DFT results

Crystal & Symmetry & Case & Method & Remark & Result \\
\hline
freestanding (010)-oriented Hf$_{0.5}$Zr$_{0.5}$O$_{2}$ thin film 6 cation layers thick, cut from the ferroelectric orthorhombic Pca2_1 phase & - & P along the c axis, layer-ordered Hf/Zr with one cation species per plane, (2×1) in-plane cell, bare surfaces, 2 Gd on Hf sites and 1 O vacancy per 53 Å², dopants at the film centre & one-shot HSE06 on r2SCAN+rVV10 orbitals and geometries & not checked against measurements; the doped film is only metastable; the k-mesh can miss a band edge; 4f levels left out & IP (surface with the higher vacuum level) 8.85 eV; ionization potential (IP) at the face with the lower vacuum level 8.74 eV; EA (higher-vacuum-level surface) 4.02 eV; electron affinity (EA) on the lower-vacuum-level side 3.92 eV; computed VBM–CBM gap (counting any surface states) 4.83 eV \\
S vacancy in the near-interface region of amorphous HfO$_{2}$ on a single MoS$_{2}$ layer & - & 1.5 Å into the monolayer MoS2 from interface 1, total charge +2, reaction: H in the S vacancy + H on a nearby anion → the vacancy + H2 & HISS + transition-state theory with a kT/h prefactor & one path at one site in one model; the H2 is bound to the site; not checked against measurements & lg(k$_{f}$/s⁻¹), ZPE-corrected, at 125 °C 8.8; lg(k$_{f}$/s⁻¹), ZPE-corrected, at 400 °C 10.7 \\
amorphous multicomponent oxide with In, Ga and Zn cations in a mole ratio of 3:1:1 & - & O atom (bonded to 2 In and 1 Ga; 3.28 Å from the defect) at an O vacancy with one H 4.0 Å away (charge -1; as H on metal; the missing O was bonded to 2 In and 2 Zn; the metals nearest to the vacant site are Ga at 1.6 Å, In at 1.6 Å, Zn at 2.1 Å, Ga at 3.2 Å and Zn at 3.4 Å) & r2SCAN & such values missed their lab check; a learned potential made the glass; it may ionize in a larger cell; metals trap two of the electrons, and in HSE06 such forms are almost never as stable as charge +1 & ¹⁷O quadrupolar coupling constant C_Q 2.21 MHz; η$_{Q}$ 0.17 \\
saddle point for O migration into the Pt(111) surface & - & O coverage 10.6 nm⁻² (5 per cell), least strongly bound atom between its lowest-energy surface and subsurface (depth ≤ 2.15 Å) sites, others stay on the surface & rev-vdW-DF2 & the layer reconstructs the surface, and other reconstructions may be lower & O z-coordinate relative to the top atoms of the clean slab (positive towards vacuum) -0.12 Å; nearest O–Pt separation 1.98 Å; nearest-neighbor O–O distance between this atom and the rest of the layer 2.57 Å; q$_{Bader}$(O) -0.70 e \\
wurtzite-structure AlN containing 8.33 at.% zinc and 8.33 at.% germanium relative to total cations & - & σ = 0, Al$_{40}$Zn$_{4}$Ge$_{4}$N$_{48}$ SQS (one configuration), homogeneous P reversal, wurtzite → h-BN-like → inverted wurtzite & PBEsol & the same calculation in r2SCAN+rVV10 missed its lab check; real films switch at far lower fields & intrinsic switching field from the maximum slope of the energy path, forward 29.4 MV/cm; intrinsic coercive field for backward switching, from the steepest slope of the energy path 29.9 MV/cm \\
second transition state in the aqueous cleavage of the Ge-Si bond of GeH2-Si on an edge of a ten-atom cage cut from silicon and capped with H, as on a (100) face, with Si elsewhere (a cluster model of SiGe) by F⁻ & - & 3 further explicit waters, etchant at 1 mol/L, direct path with no adduct; at this point: Ge-F breaks and H transfer & ωB97M-V/SMD//B3LYP-D4 & - & IAO charge on the central Ge atom 0.68 e; intrinsic atomic orbital (IAO) charge of the departing silicon -0.18 e \\
clean GaN(10$\bar{1}$0) slab & - & adsorbed product of the step H2 → H* + H* (H2 dissociates at a bond to H), coverage = 1.01/nm2 & r2SCAN on r2SCAN+rVV10 geometries & the product may have lower forms & ΔE$_{vac}$ (adsorbate-covered minus adsorbate-free surface) -0.05 eV \\
Si3H8 adsorbed on Si-terminated CoSi2(111) precovered with 0.7 iPr-dad per nm² & - & 1.49 nm² cell, iPr-dad: 1,4-diisopropyl-1,4-diazabutadiene & rev-vdW-DF2 & - & d_Si–H of the adsorbed species 1.50 Å; Si-Si bond length of the adsorbed species 2.35 Å \\
RuAl & No. 221 & beryllium diffusion by exchange with a vacancy, substituting for Al, as a complex with a vacant Al site & optB86b-vdW on r2SCAN geometries & not checked against measurements; an upper bound; activation energies built on it missed their lab check & activation energy for migration in three dimensions 2.90 eV; maximum saddle-point energy of the dopant-moving jumps, with the lowest dopant–vacancy pair as zero 2.40 eV \\
F* on Al/Rh-terminated RhAl(110) with 6.9 Al(CH$_{3}$)* per nm² & - & in-plane cell area 1.01 nm² & rev-vdW-DF2 & the surface itself rearranges; the layer rearranges into a higher form than its reference, and a lower one may exist & net QTAIM charge on the adsorbate -0.92 e; work function change upon adsorption, ΔΦ 0.41 eV; harmonic ν$_{max}$ of the adsorbate 511 cm^-1 \\
c-BN & - & cobalt substitutional on boron, net spin moment: 2 μB for charge 0, 3 μB for charge -1 & HSE06 + one-dimensional multiphonon theory & from an extrapolated curve; other routes probably dominate; such values missed their lab check badly, and real capture can be far faster & direct multiphonon hole capture cross-section at 300 K, charge state -1 2.6e-19 cm²; direct multiphonon hole capture cross-section at 150 K, charge state -1 4.3e-19 cm²; direct multiphonon hole capture cross-section at 450 K, charge state -1 2.9e-19 cm²; C$_{p}$ (300 K, direct multiphonon capture, defect charge q = -1 before capture) 3e-12 cm³/s; thermal activation energy of σ$_{p}$ near 300 K, hole capture by the defect in charge state -1 -0.01 eV \\
2H-phase MoSe$_{2}$ (P63/mmc) with 1% Cl-for-Se substitution (dopant concentration 3.2×10²⁰ cm⁻³) & - & bulk layered crystal, periodic neutral dopants, undoped r2SCAN+rVV10 lattice, site symmetry 3m, no SOC & TASK on r2SCAN+rVV10 geometries & not checked against measurements; another form is close in energy, and other methods may prefer it; its carriers are neither clearly free nor bound; the conduction band edge is ill-defined & shift of the lowest majority-spin component of the split CBM relative to the undoped CBM -0.112 eV; percentage spectral weight in the lowest-lying majority-spin level of the split conduction band bottom 38 %; energy change from undoped to doped crystal for the second-lowest majority-spin sublevel of the conduction band minimum 0.007 eV; spectral weight of the second-lowest CBM-derived level (majority spin) 48 %; third-lowest conduction band edge sublevel shift on doping (majority spin) 0.105 eV; majority-spin spectral weight of the third-lowest split conduction-band-edge level 11 % \\